- alpha-Al₂O₃ in R3̄c, no. 167, tantalum interstitial, charge -1, spin 1, about C1 symmetry, nucleus: Ta with 5 O at 2.14 to 2.23 Å and 2 Al at 2.34 Å, part of the defect and with the most spin: DD-PBE0 on HSE06 geometries (remark: transition-metal guests' couplings missed their lab check; this charge is never the stable one; the ground state is unsure; much of the isotropic part may be the PAW potential's error; the PAW potential made test molecules' isotropic parts too large; the orbital term is left out, and may be large; the isotropic part lacks core polarization) isotropic hyperfine coupling constant of ¹⁸¹Ta -299 MHz
- HfO2 in Pca21, N on O's site next to Ta on Hf's site, charge +1, spin 1/2, on the O site with 3 Hf at a mean 2.10 Å, about C1 symmetry, nucleus: Ta with 1 N at 2.00 Å and 6 O at 2.02 to 2.15 Å, part of the defect, 2.0 Å from the atom with the most spin: PBEsol on HSE06 geometries (remark: transition-metal guests' couplings missed their lab check; the PAW potential made test molecules' isotropic parts too large; the electron may be partly the host's own; the isotropic part lacks core polarization) isotropic hyperfine coupling constant of ¹⁸¹Ta -69.5 MHz